Y$_{3}$WB$_{7}$ (space group Cmcm) by r²SCAN => computed band-gap energy 0.00 eV
InVTe$_{3}$ (space group P2$_{1}$/m) by HSE06 => computed band-gap energy 0.72 eV
Na$_{3}$EuI$_{6}$ (space group C2) by HSE06 => computed band-gap energy 0.75 eV
Sr2Fe2As2N (space group C2/m) by HSE06 => computed band-gap energy 1.24 eV
CsSrPS$_{4}$ (space group P2$_{1}$/m) by r2SCAN+rVV10 => computed band-gap energy 2.87 eV
Mn2VO3(PO4) (space group Cm) by HSE06 => computed band-gap energy 2.59 eV
BaCd2Ge2 (space group I4/mmm) by r²SCAN => computed band-gap energy 0.00 eV
Sr2SeS (space group P4/mmm) by r2SCAN+rVV10 => computed band-gap energy 2.70 eV
Sc$_{2}$NiAs$_{2}$ (space group P6$_{3}$mc) by HSE06 => computed band-gap energy 0.00 eV
Bi$_{2}$GaS$_{4}$Cl (space group C2/m) by HSE06 => computed band-gap energy 2.14 eV
Na$_{2}$BiAtO$_{6}$ (space group P2$_{1}$/c) by HSE06 => computed band-gap energy 0.99 eV
Na$_{3}$PtO$_{4}$ (space group P2/c) by HSE06 => computed band-gap energy 1.21 eV
FeAlTeO6 (space group P-31c) by r2SCAN+U => computed band-gap energy 2.40 eV
CsUTaS$_{6}$ (space group P312) by HSE06 => computed band-gap energy 1.86 eV
CsRb$_{2}$InBi$_{2}$ (space group Ibam) by r2SCAN+rVV10 => computed band-gap energy 0.38 eV
La$_{2}$O$_{2}$(O$_{2}$) (space group Amm2) by HSE06 => computed band-gap energy 4.15 eV
Ce$_{2}$NpZrN$_{4}$ (space group P2/m) by HSE06 => computed band-gap energy 0.00 eV
Y$_{3}$CSe$_{2}$ (space group Immm) by r²SCAN => computed band-gap energy 0.00 eV
TmAu$_{3}$ (space group Pmmn) by HSE06 (remark: 4f levels left out) => computed band-gap energy 0.00 eV
PbTe$_{3}$ (space group P4/mmm) by HSE06 => computed band-gap energy 0.00 eV
Sc$_{6}$CuZn$_{3}$ (space group P2$_{1}$/m) by r²SCAN => computed band-gap energy 0.00 eV
ScPdIn$_{2}$ (space group Cmcm) by r²SCAN => computed band-gap energy 0.00 eV
Na$_{2}$CeMnSe$_{4}$ (space group P2/m) by HSE06 => computed band-gap energy 1.23 eV
MgNi$_{2}$AsO$_{6}$ (space group P1) by HSE06 => computed band-gap energy 2.21 eV